Calculations on SrMg8Pd4 [I4/mmm] with r²SCAN yield a volume per atom of 20 Å3/atom.
Calculations on CaAgZn2Ga2 [P-3m1] with r²SCAN yield a volume per atom of 19 Å3/atom.
With r²SCAN, we obtain for La3Co2Al3 [C2/m] a volume per atom of 22 Å3/atom.
Calculations on Y8NiAg2 [Cm] with r²SCAN yield a volume per atom of 28 Å3/atom.
Calculations on Y5Ag2Te [I4/mcm] with r²SCAN yield a volume per atom of 27 Å3/atom.
With r²SCAN, we obtain for ScZrCo2 [Fm-3m] a volume per atom of 16 Å3/atom.
With r²SCAN, we obtain for Rb2Lu2(Te4O10)(TeO3)2 [P-1] a volume per atom of 18 Å3/atom.
With r²SCAN, we obtain for TlBa4SbO8 [Cmmm] a volume per atom of 17 Å3/atom.
Calculations on V6FeRu [Pm-3] with r²SCAN yield a volume per atom of 13 Å3/atom.
With r²SCAN, we obtain for Pd4Au4In [I4/mmm] a volume per atom of 17 Å3/atom.
With r²SCAN, we obtain for AgScSe2 [R3m] a volume per atom of 24 Å3/atom.
With r2SCAN+rVV10, we obtain for CsTl4Br5 [Immm] a volume per atom of 38 Å3/atom.
Calculations on Sr3O2I2 [C2/m] with r2SCAN+rVV10 yield a volume per atom of 28 Å3/atom.
Calculations on Sc2HfS4 [Cmmm] with r²SCAN yield a volume per atom of 20 Å3/atom.
With r²SCAN, we obtain for Ce3(BO3)S3 [P-1] a volume per atom of 19 Å3/atom.
With r2SCAN+rVV10, we obtain for Na3InBr6 [P-31c] a volume per atom of 29 Å3/atom.